{"formula": "Ge dangling bond bonded to two Si atoms and one Ge atom near the interface between SiO2 and fully relaxed Si0.75Ge0.25(001)", "case": "0.9 Å into the Si0.75Ge0.25 from interface 1, total charge 0, reaction: Ge-H → bare Ge + H in a nearby bond", "xc": "HSE06 + transition-state theory with a kT/h prefactor", "remark": "one path at one site in one model; more than one step, with one saddle converged; the products have a lower arrangement; this method missed its lab check", "log10 of the zero-point-corrected reverse rate per second (at 125 °C)": 9.9, "log10 of the zero-point-corrected reverse rate per second (at 400 °C)": 11.3}
{"formula": "O-vacancy defect near the interface between GeO2 and Ge(001)", "case": "2.1 Å into the amorphous GeO2 from interface 1, total charge 0, reaction: Ge-Ge + HF → Ge-F + H-Ge", "xc": "HISS + transition-state theory with a kT/h prefactor", "remark": "one path at one site in one model; not checked against measurements", "log10 of the zero-point-corrected reverse rate per second (at 125 °C)": -8.1, "log10 of the zero-point-corrected reverse rate per second (at 400 °C)": 0.7}
{"formula": "AsGaIn≡As• near Al2O3 on As-terminated In0.5Ga0.5As(001)", "case": "1.4 Å into the In0.5Ga0.5As from interface 2, the lower As-terminated (001) face of In0.5Ga0.5As against Al2O3, total charge 0, reaction: As-H + H′2 → As-H′ + HH′", "xc": "RPBE + transition-state theory with a kT/h prefactor", "remark": "one path at one site in one model; an end point may not be fully relaxed; more than one step, with one saddle converged; not checked against measurements", "log10 of the zero-point-corrected reverse rate per second (at 125 °C)": 6.0, "log10 of the zero-point-corrected reverse rate per second (at 400 °C)": 9.1}
{"formula": "O vacancy in the interfacial region between an amorphous Al2O3 film and the ZnO(11-20) substrate", "case": "2.1 Å into the amorphous Al2O3 from interface 1, total charge +2, reaction: H in the O vacancy + H on a nearby anion → the vacancy + H2", "xc": "HISS + transition-state theory with a kT/h prefactor", "remark": "one path at one site in one model; only one step of a longer route, starting from an intermediate; not checked against measurements", "log10 of the zero-point-corrected reverse rate per second (at 125 °C)": 7.4, "log10 of the zero-point-corrected reverse rate per second (at 400 °C)": 9.9}
{"formula": "an O vacancy near the interface of amorphous HfO2 on amorphous SiO2 (model 2)", "case": "0.3 Å into the amorphous HfO2 from interface 1, total charge 0, reaction: the O vacancy + H2 → 2 H on its cations", "xc": "HISS + transition-state theory with a kT/h prefactor", "remark": "one path at one site in one model; the H2 is bound to the site; may include a change elsewhere in the stack; not checked against measurements", "log10 of the zero-point-corrected reverse rate per second (at 125 °C)": -7.1, "log10 of the zero-point-corrected reverse rate per second (at 400 °C)": 1.3}
{"formula": "threefold-coordinated In atom (two P neighbors, one O neighbor, one dangling bond) near the Al2O3/In-terminated InP(001) interface", "case": "0.4 Å into the InP from interface 2, the lower cation-terminated (001) face of InP against Al2O3, total charge 0, reaction: In• + NH3 → In-NH2 + H", "xc": "LC-ωPBE + transition-state theory with a kT/h prefactor", "remark": "one path at one site in one model; the released atom ends up bonded, not free; not checked against measurements", "log10 of the zero-point-corrected reverse rate per second (at 125 °C)": 1.4, "log10 of the zero-point-corrected reverse rate per second (at 400 °C)": 6.3}
{"formula": "a Si dangling bond (backed by three Si) near the interface of SiO2 on Si(001) (model 3)", "case": "0.8 Å into the Si from interface 2, total charge 0, reaction: Si• + HF → Si-F + H", "xc": "r²SCAN + transition-state theory with a kT/h prefactor", "remark": "one path at one site in one model; the released atom ends up bonded, not free; the products have a lower arrangement; not checked against measurements", "log10 of the zero-point-corrected reverse rate per second (at 125 °C)": -4.1, "log10 of the zero-point-corrected reverse rate per second (at 400 °C)": 3.1}
{"formula": "three-coordinated Si defect (2 × Si, 1 × O neighbors) near the interface of Si(001) with HfSiO4", "case": "0.6 Å into the Si from interface 2, the lower (001) face of Si against HfSiO4, total charge 0, reaction: Si• + H2S → Si-SH + H", "xc": "RPBE + transition-state theory with a kT/h prefactor", "remark": "one path at one site in one model; the bonds that change differ from those named; the released atom ends up bonded, not free; not checked against measurements", "log10 of the zero-point-corrected reverse rate per second (at 125 °C)": 5.5, "log10 of the zero-point-corrected reverse rate per second (at 400 °C)": 8.8}